Simulation summary

r2SCAN gives Ti$_2$Pt (I4/mmm) a volume of 15.9 Å³/atom.